[optB88-vdW//rev-vdW-DF2] step HCOOH* + Cl* → HCOO* + HCl* on Ir(111) with a preadsorbed Cl coverage of 7.8 nm⁻², A = 1.03 nm² (remark: the same calculation in rev-vdW-DF2 missed its lab check on clean surfaces' barriers; the search may have missed a lower arrangement of the layer): activation energy relative to the separately adsorbed reactants = 0.76 eV, reverse reaction barrier with respect to separately adsorbed products = 0.63 eV
[r²SCAN] 4H-SiC (space group P6₃mc) with 1.56% of the Si atoms replaced by Ti (7.6×10²⁰ cm⁻³), periodic supercell, dopant charge state q = 0, k site next to 4 C, undoped r2SCAN cell parameters, site point group 3m, SOC not included (remark: not checked against measurements; another form is close in energy, and other methods may prefer it): dopant-induced shift of the lowest CBM sublevel = -0.081 eV, lowest-sublevel spectral weight of the split conduction band minimum (CBM) = 51 %, shift of the second-lowest split CBM level upon doping = 0.001 eV, unfolding weight of the second CBM sublevel in order of increasing energy = 35 %, energy shift upon doping of the third-lowest level of the split conduction band minimum = 0.219 eV, spectral weight of level 3 (third-lowest in energy) of the split conduction band edge = 8 %
[r²SCAN] B diffusion along the Σ13 (31-40)[0001] symmetric tilt grain boundary in hcp Ru (remark: this method missed its lab check): B_i migration barrier, [0001] direction = 1.13 eV, B_i migration barrier, [5-720] direction = 2.30 eV
[r²SCAN molecular dynamics] hydroxylated monoclinic HfO2(-111), with 2.3 terminal OH and 2.3 bridging OH per nm², then modified (OH replaced by Br: 0.8 per nm²), recoil ejection of Br from the surface, kick along the outward normal to the Br atom, which has 3 Br-Hf bonds to the surface and is outermost, 1.31 nm² cell at 0 K (remark: not checked against measurements; it probably comes clear as an ion, and the cost of making it neutral is counted): estimated asymptotic outward kinetic energy of Br for an initial recoil energy of 5.641 eV = 0.13 eV